Computed values

According to DFT-r2SCAN, Mg3Y3IrPt2 (10-10) (space group P-62m) (12.6 Å thick layer) has a WF of 3.07 eV. According to HSE12s, HfMoGe (100) (space group Pnma) (3.5 Å thick layer) has a WF of 3.47 eV. At the HSE12 level, Mg4Ag5Zn (110) (space group P4/mmm) (9.2 Å thick layer) shows a WF of 4.12 eV. At the r2SCAN+rVV10 level, Pt5NiGe3 (010) (space group Amm2) (5.8 Å thick layer) shows a WF of 5.13 eV. According to HISS, Ru3CuAl2 (11-20) (space group P-3m1) (8.4 Å thick layer) has a WF of 4.67 eV. According to DFT-PBEsol, Ti2Ta2Nb2C3 (001) (space group C2/m) (7.2 Å thick layer) has a WF of 4.58 eV. At the EV93 level, the (110) surface of ScAuCuGa (space group F-43m) (11.2 Å film) shows a WF of 3.49 eV. According to HSE12, Y6CoCu5 (001) (space group Immm) (21.6 Å thick layer) has a WF of 3.20 eV. At the r2SCAN+rVV10 level, Ni2GaS3 (010) (space group Cc) (10.8 Å thick layer) shows a WF of 5.56 eV. According to r2SCAN+rVV10, Zr2Ni2GeSb (110) (space group I-42d) (4.2 Å thick layer) has a WF of 3.93 eV. At the optPBE-vdW level, a (110) film of Ti3RhPt2 (~8 Å thick ({110} of the parent tetragonal lattice), outermost Pt replaced by Au) shows a WF of 4.51 eV. According to DFT-PBEsol, Pd2Au3In2 (001) (space group C2/m) (13.2 Å thick layer) has a WF of 4.78 eV.